Computed values

Calculations on Cr vacancy in C9H6CrO3 (P21/m) with r²SCAN+rVV10 with HSE06 band edges yield a (0/-1) defect level above the top of the valence band of 1.56 eV, a (0/-1) defect level below the bottom of the conduction band of 2.62 eV, a (-1/-2) defect level above the top of the valence band of 3.49 eV and a (-1/-2) defect level below the bottom of the conduction band of 0.68 eV.
With r²SCAN with HSE06 band edges, we obtain for a F_S center in Dy2OS2 (#14) (Wyckoff 4e, x = 0.18, y = 0.63, z = 0.58) (remark: 4f levels left out) a (+1/0) defect level above the top of the valence band of 3.45 eV and a (+1/0) defect level below the bottom of the conduction band of 0.09 eV.